Compound & Space group & Case & Theory & Result \\
\hline
Y10CdAg & I4/mmm & - & r2SCAN+SOC & density of states within about 0.4 eV of the Fermi level 1.443 states/eV per atom; energy of mixing from Y5Ag and Y5Cd in the P4/mmm structure 4.025 meV/atom \\
ordered CuIn$_{0.5}$Al$_{0.5}$Se$_{2}$ & No. 121 & (100) surface plane, 14.2 Å film & vdW-DF2 & calculated smallest direct gap 0.603 eV \\